First-principles data

[TM] MoSbF6 in R-3: highest spin magnetic moment among all atomic sites = 2.539 μ_B
[OFR2] Cs₂KMoBr₆ in Fm-3m, cubic, using the Cs₂KMoCl₆ cell parameters: highest spin magnetic moment among all atomic sites = 2.372 μ_B
[DFT (PBEsol)] Cd₃HgMn₂Te₆ in P3m1, trigonal, using the Cd₃HgZn₂Te₆ cell parameters: highest spin magnetic moment among all atomic sites = 4.358 μ_B
[HSE06 hybrid DFT] CaMn₂As₂ in P-3m1, trigonal, biaxial ε∥ = +2%, (0001) plane (remark: not the ground state): highest spin magnetic moment among all atomic sites = 4.616 μ_B, E_strain = 7.300 meV/atom, average in-plane stress (tensile positive) = 2.467 GPa
[PBEsol+SOC] EuAgTeF in P4/nmm, tetragonal: highest spin magnetic moment among all atomic sites = 6.604 μ_B, maximum absolute local orbital moment = 0.094 μ_B
[HSE03] Ta₂NbTiS₈ in Pmm2, orthorhombic: highest spin magnetic moment among all atomic sites = 0.368 μ_B
[DFT-LDA] RbVBr₃ in P6₃/mmc, hexagonal (remark: not the ground state): highest spin magnetic moment among all atomic sites = 2.748 μ_B [experiment: ordered moment 1.53 μB (for V, neutron diffraction)]
[WC] HfVSi₂O₇ in C2, monoclinic, at 1.5 gigapascals: highest spin magnetic moment among all atomic sites = 2.487 μ_B